Calculated properties

Calculations on trigonal Au2SnTe3 (space group P-3m1, no. 164) with r2SCAN+rVV10 yield a states at the Fermi level per eV per atom of its element (Au 5d) of 0.14, a states at the Fermi level per eV per atom of its element (Sn 5s) of 0.074, a states at the Fermi level per eV per atom of its element (Sn 5p) of 0.35, a states at the Fermi level per eV per atom of its element (Te 5s) of 0.023 and a states at the Fermi level per eV per atom of its element (Te 5p) of 0.45. Calculations on orthorhombic Zr3Pd2N (space group Cmmm, no. 65) with r²SCAN yield a states at the Fermi level per eV per atom of its element (Zr 4d) of 0.89, a states at the Fermi level per eV per atom of its element (Pd 4d) of 0.20 and a states at the Fermi level per eV per atom of its element (N 2p) of 0.071. Calculations on orthorhombic Zr7Ir2Te2 (space group Imm2, no. 44) with r²SCAN yield a states at the Fermi level per eV per atom of its element (Zr 4d) of 1.11, a states at the Fermi level per eV per atom of its element (Ir 5d) of 0.35, a states at the Fermi level per eV per atom of its element (Te 5s) of 0.014 and a states at the Fermi level per eV per atom of its element (Te 5p) of 0.077. With r²SCAN, we obtain for rhombohedral CuAu6In3 (space group R-3, no. 148) a states at the Fermi level per eV per atom of its element (Cu 3d) of 0.13, a states at the Fermi level per eV per atom of its element (Au 5d) of 0.088, a states at the Fermi level per eV per atom of its element (In 5s) of 0.11 and a states at the Fermi level per eV per atom of its element (In 5p) of 0.44.